HSE06 predicts that Zn3Al5SiSb3Te4 (space group Pm) (wavelength: 258) has a real part of the complex refractive index at 258 nm from HSE06 bands of 3.10 and a HSE06 birefringence at 258 nm of 0.235.